Calculated properties

Q: What does r²SCAN+rVV10 give for BiBr [Cmcm]?
A: The density is 6.80 g/cm³, the cohesive energy is 2.47 eV/atom and the states at Fermi level is 0.042 per eV per atom.

Q: What does hybrid DFT (HSE06) give for CsScI3 [P6_3/mmc]?
A: The computed least direct gap is 1.60 eV.